Simulation summary

1. Nb3CuFe2 [No. 123]: r²SCAN N(E) within ~0.2 eV of EF 0.824 states/eV per atom, near-EF spin polarization 34.23 %, maximum local spin moment 1.930 μB
2. Tl2NiH4 [No. 139]: GGA-PBEsol N(E) within ~0.2 eV of EF 0.232 states/eV per atom
3. Ag2AuGa4 [No. 12]: HSE N(E) within ~0.2 eV of EF 0.261 states/eV per atom
4. V6Ga2C [I4/mmm], -1.5% biaxial strain in the (100) plane: BEEF-vdW (remark: doubtful: the cells may differ in a second way, such as a distortion that only some of them made, so their differences needn't come from the stated change) N(E) within ~0.2 eV of EF 0.725 states/eV per atom